Simulation summary

r²SCAN+rVV10 run on amorphous GeSe2, one Ne atom, at one cell's bottleneck, in a ring of 10 Ge and 10 Se atoms, centred 2.5 Å from the nearest atom of the undisturbed glass, closest contact Ne to Se 2.78 Å (remark: not checked against measurements; a learned potential made the glass) finished: permeation activation energy E_P (maximum along the most favorable pathway through the glass, measured from the free gas) = 0.20 eV, diffusion energy barrier ΔE_diff (top of the easiest pathway through the glass, with the lowest-energy site as zero) = 0.32 eV, permeation-barrier zero-point correction ΔE_ZPE = 0.02 eV
r²SCAN+rVV10 run on a-LaAlO3, one Ne atom, at one cell's bottleneck, in a ring of 2 Al, 2 La and 4 O atoms, centred 1.82 Å from the nearest atom of the undisturbed glass, closest contact Ne to O 2.22 Å (remark: not checked against measurements; a learned potential made the glass) finished: permeation activation energy E_P (maximum along the most favorable pathway through the glass, measured from the free gas) = 1.64 eV, diffusion energy barrier ΔE_diff (top of the easiest pathway through the glass, with the lowest-energy site as zero) = 1.52 eV, permeation-barrier zero-point correction ΔE_ZPE = 0.04 eV
rev-vdW-DF2 on r²SCAN+rVV10 geometries run on amorphous organosilicate dielectric (SiCOH) containing one -CH3 group per silicon atom (simulated as Si22C22O33H66), one NO molecule, at the bottleneck of one simulation cell, centered 1.91 Å from the nearest atom of the unperturbed glass, shortest guest–host contact O···H 2.50 Å (remark: not checked against measurements; the glass is a bond-switching model; the search can miss sites where the gas takes an electron or reacts; the top is approximate, as no saddle converged) finished: permeation activation energy E_P (maximum along the most favorable pathway through the glass, measured from the free gas) = 0.06 eV, diffusion energy barrier ΔE_diff (top of the easiest pathway through the glass, with the lowest-energy site as zero) = 0.29 eV
PBE0-D3(BJ) on r²SCAN+rVV10 geometries run on a-ZnSnO3, one Ne atom, at the bottleneck of one simulation cell, centered 1.04 Å from the nearest atom of the unperturbed glass, shortest guest–host contact Ne···Zn 2.11 Å (remark: not checked against measurements; a learned potential made the glass; bonds of the glass change; the gas only turns or shifts at the saddle) finished: permeation activation energy E_P (maximum along the most favorable pathway through the glass, measured from the free gas) = 2.16 eV, diffusion energy barrier ΔE_diff (top of the easiest pathway through the glass, with the lowest-energy site as zero) = 1.50 eV
r²SCAN on r²SCAN+rVV10 geometries run on a-WO3, one He atom, at the bottleneck of one simulation cell, centered 3.65 Å from the nearest atom of the unperturbed glass, shortest guest–host contact He···O 3.64 Å (remark: not checked against measurements; a learned potential made the glass; its cells are open ones, with large voids; the top is approximate, as no saddle converged) finished: permeation activation energy E_P (maximum along the most favorable pathway through the glass, measured from the free gas) = 0.00 eV
r²SCAN on r²SCAN+rVV10 geometries run on amorphous SiO2 of ordinary density, built by bond switching, one Xe atom, at one cell's bottleneck, in a ring of 7 Si and 7 O atoms, centred 2.21 Å from the nearest atom of the undisturbed glass, closest contact Xe to O 2.74 Å (remark: not checked against measurements; the glass is a bond-switching model) finished: permeation activation energy E_P (maximum along the most favorable pathway through the glass, measured from the free gas) = 2.63 eV, diffusion energy barrier ΔE_diff (top of the easiest pathway through the glass, with the lowest-energy site as zero) = 2.75 eV
r²SCAN on r²SCAN+rVV10 geometries run on amorphous SiOₓ with x = 1.5 (modelled as Si44O66), one N2 molecule, at one cell's bottleneck, in a ring of 7 Si and 7 O atoms, centred 2.27 Å from the nearest atom of the undisturbed glass, closest contact N to O 2.54 Å (remark: not checked against measurements; the glass is a bond-switching model; the top is approximate, as no saddle converged) finished: permeation activation energy E_P (maximum along the most favorable pathway through the glass, measured from the free gas) = 1.20 eV
r²SCAN+rVV10 run on a-Hf2Si2O5N2, one triplet O2 molecule (remark: not checked against measurements; a learned potential made the glass; the search can miss sites where the gas takes an electron or reacts; for the intact gas, which may also react with the glass; may be too low, as a cell with no path isn't counted; in some cells what the saddle joins is unconfirmed, or the gas is partly an ion, which semilocal DFT favours, or some of the gas's spin passes to the glass, or the top is approximate, as no saddle converged) finished: activation energy for permeation, from the gas phase to the top of the easiest path through the glass (median of 4 cells) = 2.32 eV, permeation activation energy E_P including zero-point energy (highest point of the easiest path across the glass, gas-phase reference, 4-cell median) = 2.38 eV, overall diffusion barrier along the optimal minimum-energy path (MEP) through the glass, referenced to the lowest-energy site (4-cell median) = 2.54 eV, ZPE-corrected diffusion barrier (highest point on the lowest-barrier path through the glass, relative to the most stable site, median of 4 cells) = 2.56 eV
rev-vdW-DF2 on r²SCAN+rVV10 geometries run on amorphous Y2Si2O7, one H2O molecule, at one cell's bottleneck, centred 1.05 Å from the nearest atom of the undisturbed glass, closest contact H to O 1.55 Å (remark: not checked against measurements; a learned potential made the glass; bonds of the glass change; for the intact gas, which may also react with the glass; what the saddle joins is unconfirmed; the barrier is only a lower bound for its path; a lower path may be missing) finished: permeation activation energy E_P (maximum along the most favorable pathway through the glass, measured from the free gas) = 1.36 eV, diffusion energy barrier ΔE_diff (top of the easiest pathway through the glass, with the lowest-energy site as zero) = 2.28 eV